DFT results

Formula & Symmetry & Functional & Nearest-neighbour La–Ga distance [angstrom] \\
\hline
Ga$_{3}$La$_{7}$ & No. 186 & r2SCAN & 3.12 \\